DFT results

Q: What does DFT (r2SCAN) give for a Ge<sub>Al</sub> center (site 2 of 4) in orthorhombic Al<sub>4</sub>NP<sub>2</sub>As (space group Pmm2) (1 in 16)?
A: The a-axis lattice constant is 3.707 Å, the unit cell dimension b is 3.717 Å, the c-axis lattice parameter is 10.37 Å, the ⟨d<sub>NN</sub>⟩ (dopant site, 4-fold coordination) is 2.369 Å and the volume change per atom is 0.053 %.

Q: What does MACE-MPA-0 (machine-learned potential) give for orthorhombic titanium cobalt germanide Ti<sub>3</sub>Co<sub>4</sub>Ge<sub>4</sub> (space group Immm)?
A: The G<sub>Hill</sub> is 72.98 GPa, the Hill Young's modulus E<sub>H</sub> is 192.6 GPa, the ν<sub>VRH</sub> is 0.320, the v<sub>L</sub> (polycrystal) is 6.135 km s⁻¹, the polycrystalline shear wave velocity is 3.160 km s⁻¹ and the elastic Debye temperature θ<sub>D</sub> is 438.8 K.

Task: estimate the hybrid DFT (HSE06) result for trigonal Co-Ag-Al compound CoAgAl<sub>2</sub>(10-10) surface (space group P-3m1) (9.8 Å film).
Answer: magnetization M 0.36 μB/atom

Q: What does DFT (PBEsol) give for a Sc<sub>Sr</sub> center in orthorhombic barium strontium chloride Ba<sub>2</sub>SrCl<sub>6</sub> (space group Immm) (1 in 4)?
A: The net μ<sub>spin</sub> per cell is 1 μ_B and the largest single-site spin moment (m<sub>max</sub>) is 0.782 μ_B.

Q: What does DFT-LDA give for hexagonal Hf-Au-Al compound HfAuAl(11-20) surface (space group P6<sub>3</sub>/mmc) (8.9 Å film) (remark: doubtful: it includes the strain energy of another functional's geometry)?
A: The γ<sub>surf</sub> is 2.15 J/m2.

Q: What does DFT-LDA give for Al substituting for Si (site 2 of 3) in SnGe12Si3 (space group P3m1) (1 in 9) (remark: doubtful: it includes the strain energy of another functional's geometry)?
A: The ΔE<sub>sub</sub> is 0.19 eV.

Task: estimate the optPBE-vdW result for the (10-10) surface of Sc3As2S (space group P-3m1) (13.1 Å film).
Answer: D(E) averaged from about 0.2 eV below to about 0.2 eV above E<sub>F</sub> 0.669 states/eV per atom

Q: What does DFT (r2SCAN) give for triclinic Hf<sub>3</sub>Ti<sub>5</sub>C<sub>2</sub>N<sub>4</sub> (space group P1)?
A: The average bond length from Ti to its 4 closest atoms is 2.146 Å.

Task: estimate the PET-OMat-S (machine-learned potential) result for rhombohedral lithium magnesium zinc nitride Li<sub>2</sub>MgZnN<sub>2</sub> (space group R3m) (remark: without LO-TO splitting).
Answer: highest-frequency Γ mode without LO–TO splitting 535 1/cm

Task: estimate the DFT (PBEsol) result for Ba3Ti2MnO9 (space group P-3m1).
Answer: density ρ 6.418 g/cm³, average distance from each atom to its closest neighbor 2.116 Å, a-axis lattice constant 5.565 Å, c-axis lattice parameter 6.816 Å and average bond length from Ti to its 6 closest atoms 1.985 Å

Q: What does HSEsol give for the (100) surface of NiAg2Al4 (space group I4mm) (5.7 Å film) (remark: doubtful: the cells may differ in a second way, such as a distortion that only some of them made, so their differences needn't come from the stated change)?
A: The D(E) averaged from about 0.2 eV below to about 0.2 eV above E<sub>F</sub> is 0.307 states/eV per atom.

Q: What does DFT (PBEsol) give for a Br<sub>O</sub> center (2-fold site) in tetragonal vanadyl molybdate (space group P4/n) (1 in 20)?
A: The near-E<sub>F</sub> spin polarization is 10.75 % and the largest single-site spin moment (m<sub>max</sub>) is 0.806 μ_B.

Task: estimate the HSE06+D3(BJ) result for a two-dimensional structure of monoclinic WMoS<sub>3</sub>Se (space group C2/m) (1 layer).
Answer: theoretical E<sub>g</sub> 2.10 eV

Task: estimate the TM result for the (10-10) surface of Y3Pt2AgIn3 (space group P-62m) (13.3 Å film).
Answer: theoretical E<sub>g</sub> 0.00 eV

Task: estimate the r²SCAN+D3(BJ)+SOC result for a H<sub>i</sub><sup>0</sup> center in A15 W<sub>3</sub>Si (32-atom cell, Si-rich).
Answer: E<sub>f</sub> 1.38 eV

Task: estimate the rev-vdW-DF2 result for monoclinic yttrium aluminum iron iodide Y<sub>2</sub>AlFeI<sub>2</sub> (space group Cm).
Answer: volume per atom 27.7 A^3/atom

Q: What does DFT (PBEsol) give for tetragonal Ca-Ag-Al compound CaAg<sub>2</sub>Al<sub>2</sub> (space group P4/nmm)?
A: The D(E) averaged from about 0.4 eV below to about 0.4 eV above E<sub>F</sub> is 0.492 states/eV per atom.

Q: What does DFT (PBEsol) give for a Na<sub>Y</sub> center (15-fold site) in hexagonal yttrium silicide Y<sub>5</sub>Si<sub>3</sub> (space group P6<sub>3</sub>/mcm) (1 in 20)?
A: The ΔE<sub>sub</sub> is 1.84 eV.

Q: What does vdW-DF give for tetragonal yttrium lutetium copper carbide Y<sub>3</sub>LuCu<sub>4</sub>C<sub>4</sub> (space group I-42m) (remark: doubtful: it includes the strain energy of another functional's geometry)?
A: The ΔE<sub>mix</sub> vs. P42/mmc YCuC and P42/mmc LuCuC is 0.342 meV per atom.

Task: estimate the HSE06+D3(BJ) result for As substituting for Se (site 3 of 4) in Hf2ZrSnSe8 (space group P2/m) (1 in 16) (remark: doubtful: it includes the strain energy of another functional's geometry).
Answer: ΔE<sub>sub</sub> 2.00 eV

Task: estimate the DFT (r2SCAN) result for monoclinic Ga<sub>6</sub>AlAs<sub>4</sub>Sb<sub>3</sub> (space group Cm).
Answer: a-axis lattice constant 7.196 Å, unit cell dimension b 4.155 Å and c-axis lattice parameter 23.86 Å

Task: estimate the SG4 result for a Sn<sub>In</sub> center (site 8 of 8) in triclinic Mg-In-Ga compound Mg<sub>2</sub>In<sub>4</sub>Ga (space group P1) (1 in 16) (remark: doubtful: it includes the strain energy of another functional's geometry).
Answer: ΔE<sub>sub</sub> -0.13 eV

Task: estimate the DFT (r2SCAN) result for a F<sub>O</sub> center (3-fold site) in orthorhombic Rb<sub>2</sub>H<sub>2</sub>SeO<sub>2</sub>Cl<sub>4</sub> (space group Cmc2<sub>1</sub>) (1 in 8).
Answer: net μ<sub>spin</sub> per cell 1 μ_B and largest single-site spin moment (m<sub>max</sub>) 0.447 μ_B

Q: What does hybrid DFT (HSE06) give for tetragonal ordered In<sub>2.5</sub>Ga<sub>0.5</sub>S<sub>4</sub> (space group I-4)?
A: The D(E) averaged from about 0.4 eV below to about 0.4 eV above E<sub>F</sub> is 0.208 states/eV per atom.

Q: What does vdW-DF3-opt1 give for rhombohedral Ta-Nb-Co-Cu compound TaNbCo<sub>3</sub>Cu (space group R3m)?
A: The D(E) averaged from about 0.4 eV below to about 0.4 eV above E<sub>F</sub> is 1.346 states/eV per atom.

Q: What does DFT (r2SCAN) give for orthorhombic ordered In<sub>0.75</sub>Al<sub>0.25</sub>N (space group Pmm2)?
A: The a-axis lattice constant is 3.399 Å, the unit cell dimension b is 6.877 Å and the c-axis lattice parameter is 4.833 Å.

Task: estimate the LAK result for the (100) surface of KBH4 (space group P42/nmc) (9.3 Å film) (remark: doubtful: it includes the strain energy of another functional's geometry).
Answer: γ<sub>surf</sub> 0.28 J/m2

Q: What does MACE-MPA-0 (machine-learned potential) give for the (001) surface of CuPtSb (space group Cmce) (12.9 Å film)?
A: The γ<sub>surf</sub> is 1.02 J/m2.

Q: What does hybrid DFT (HSE06) give for a Sr<sub>i</sub><sup>0</sup> center in tetragonal strontium nickel hydride Sr<sub>2</sub>NiH<sub>5</sub> (space group I4mm) (32-atom cell)?
A: The near-E<sub>F</sub> spin polarization is -2.76 % and the largest single-site spin moment (m<sub>max</sub>) is 0.773 μ_B.

Task: estimate the DFT (r2SCAN) result for a S<sub>Se</sub> center (site 1 of 3) in monoclinic Sc<sub>8</sub>As<sub>3</sub>Se<sub>4</sub> (space group C2/m) (25% S).
Answer: D(E) averaged from about 0.4 eV below to about 0.4 eV above E<sub>F</sub> 0.462 states/eV per atom

Task: estimate the DFT (r2SCAN) result for tetragonal W-Co-Pt compound W<sub>2</sub>CoPt(100) surface (space group I4/mmm) (9.4 Å film).
Answer: γ<sub>surf</sub> 3.30 J/m2

Q: What does DFT (r2SCAN) give for Sn substituting for Ti (site 2 of 4) in ZrTiN2 (space group P4mm) (12.5% Sn)?
A: The D(E) averaged from about 0.4 eV below to about 0.4 eV above E<sub>F</sub> is 0.416 states/eV per atom.